First-principles data

Na3ErSb2Te6 (C2/m)
functional: r2SCAN+rVV10
electron band mass: 0.42 mₑ

BiIn2AlSe6 (C2/c)
functional: r2SCAN+rVV10
electron band mass: 0.44 mₑ

CsRb2TlCl6 (R-3)
functional: r2SCAN+rVV10
electron band mass: 1.40 mₑ

NaLiIrF6 (P-31c)
functional: r2SCAN
electron band mass: 17.00 mₑ

CsTlInCl3 (C2/m)
functional: r2SCAN+rVV10
electron band mass: 1.50 mₑ

C15H17IO3 (P-1)
functional: r2SCAN+rVV10
electron band mass: 10.00 mₑ

FeV5O12 (P1)
functional: r2SCAN+U
electron band mass: 5.30 mₑ

Janus SnSeS
functional: r2SCAN+rVV10
electron band mass: 0.40 mₑ

HgCd4Te5 (R3m)
functional: r2SCAN+rVV10
electron band mass: 0.07 mₑ

K4MgBr6 (R-3c)
functional: r2SCAN+rVV10
electron band mass: 0.37 mₑ

ZnSbBO5 (C2/c)
functional: r2SCAN
electron band mass: 0.41 mₑ

RaInIO6 (P312)
functional: r2SCAN
electron band mass: 0.48 mₑ

Cm2O3 (P-3m1)
functional: r2SCAN
electron band mass: 0.58 mₑ

LiGeSbO5 (C2/c)
functional: r2SCAN
electron band mass: 0.42 mₑ

Cs2PtHgH6 (P-3m1)
functional: r2SCAN
electron band mass: 0.96 mₑ

Ca2H3I (P-3m1)
functional: r2SCAN
electron band mass: 0.75 mₑ